{"formula": "vertical Ca(OH)2/PtS2 heterostructure of monolayers", "xc": "r2SCAN+rVV10 with HSE06 band edges", "remark": "this method failed a lab check: barrier for holes", "valence band offset Ev(PtS2) − Ev(Ca(OH)2) [eV]": -0.683}
{"formula": "orthorhombic Ta3N5 (110) with a hexagonal Re (10-11) overlayer", "xc": "r2SCAN+rVV10", "closest atomic contact across the interface [angstrom]": 2.05, "interface dipole potential step ΔV [eV]": 0.919}
{"formula": "vertical HfNCl/In2Se3-oct heterostructure of monolayers", "xc": "r2SCAN+rVV10 with HSE06 band edges", "conduction band offset Ec(HfNCl) − Ec(In2Se3-oct) [eV]": 1.29}
{"formula": "cubic Hg3Li4Sb", "sg": "Im-3m", "case": "partner: Mg(0001), face: (1 1 0)", "xc": "r2SCAN+rVV10", "r2SCAN+rVV10 work of adhesion Wad with Mg(0001) [J m-2]": 1.19}
{"formula": "vertical CF/MoTe2 heterostructure of monolayers", "xc": "r2SCAN+rVV10", "interface binding energy [meV/Å^2]": 14.5, "interlayer distance [angstrom]": 3.32}
{"formula": "R-3c TeO3(10-11) on R-3m Ba2PCl(10-14)", "xc": "r2SCAN+rVV10 with HSE06 band edges", "valence band offset Ev(TeO3) − Ev(Ba2PCl) [eV]": -3.22, "conduction band offset Ec(TeO3) − Ec(Ba2PCl) [eV]": -1.89}
{"formula": "hexagonal BaAgSb (10-10) with a cubic GaSb (110) overlayer", "xc": "r2SCAN+rVV10 with HSE06 band edges", "valence band offset Ev(GaSb) − Ev(BaAgSb) [eV]": -0.515, "conduction band offset Ec(GaSb) − Ec(BaAgSb) [eV]": -0.255}
{"formula": "tetragonal Zr3GeO8 (101) with a fcc Ag (111) overlayer", "xc": "r2SCAN+rVV10", "closest atomic contact across the interface [angstrom]": 2.41, "interface dipole potential step ΔV [eV]": 0.664}
{"formula": "Ag(111) on LaScO3(010) (orthorhombic perovskite structure)", "xc": "r2SCAN+rVV10", "interfacial distance [angstrom]": 2.09}
{"formula": "P-AuBr (001) with a hexagonal Mo2GaC (10-12) overlayer", "xc": "r2SCAN+rVV10", "remark": "this method failed a lab check: work of separation", "ideal work of separation (W_sep) [J m-2]": 0.728}
{"formula": "B1 magnesium selenide", "xc": "HSE06 with spin-orbit coupling where it matters, over all directions", "conduction-band effective mass [m_e]": 0.29}
{"formula": "tetragonal SnF4 (001) with a rhombohedral NaScO2 (10-14) overlayer", "xc": "r2SCAN+rVV10 with HSE06 band edges", "valence band offset Ev(NaScO2) − Ev(SnF4) [eV]": 4.61, "conduction band offset Ec(NaScO2) − Ec(SnF4) [eV]": 4.86}
{"formula": "interface of In0.9375Al0.0625As0.875Sb0.125 with In0.75Al0.1875Ga0.0625As0.6875Sb0.3125, coherently strained to (001)-oriented GaSb", "xc": "HSE06 + spin-orbit coupling", "valence band offset Ev(In0.9375Al0.0625As0.875Sb0.125) − Ev(In0.75Al0.1875Ga0.0625As0.6875Sb0.3125) [eV]": -0.0865, "calculated band gap Eg of In0.9375Al0.0625As0.875Sb0.125 [eV]": 0.250}
{"formula": "tetragonal BaTiO3 (110) with a cubic AlAs (110) overlayer", "xc": "r2SCAN+rVV10 with HSE06 band edges", "valence band offset Ev(AlAs) − Ev(BaTiO3) [eV]": 3.26, "conduction band offset Ec(AlAs) − Ec(BaTiO3) [eV]": 1.95}
{"formula": "fcc Ag (100)/SiO2 (100) [P43212] stack, coincidence cell 4", "xc": "r2SCAN+rVV10 with HSE06 band edges", "remark": "this method failed a lab check: a barrier's change between two metals on one substrate", "Schottky barrier height for electrons [eV]": 4.17, "Schottky barrier height for holes [eV]": 3.42, "lab value": "Ag on SiO2 (amorphous): Schottky barrier for electrons 4.2 eV (film, metal Fermi level to oxide conduction band edge)"}
{"formula": "hexagonal BN (0001) with a cubic ZnSe2 (100) overlayer", "xc": "r2SCAN+rVV10", "ideal work of separation (W_sep) [J m-2]": 0.263, "closest atomic contact across the interface [angstrom]": 3.36, "interface dipole potential step ΔV [eV]": 0.225}